Crystal & Case & Method & Remark & C_Q(¹⁷O) [MHz] \\
\hline
amorphous InGaZnO4 with a low mass density of 4.75 g cm⁻³ & O atom (bonded to 3 In and 1 Zn; 3.59 Å from the defect) at interstitial H (charge -1; as a hydroxyl; nearest metals Ga at 2.5 Å, Zn at 2.5 Å, Ga at 2.9 Å, Zn at 2.9 Å and Zn at 3.2 Å) & HSE06 on r²SCAN geometries & such values missed their lab check; a learned potential made the glass; metals trap two of the electrons, and in HSE06 such forms are almost never as stable as charge +1; includes a lasting rearrangement of the glass; the sign means little, as η is near 1 & 3.34 \\